Ga₂AsSb [Pmm2] was studied in PBEsol, where its formation energy equals -0.19 eV/atom.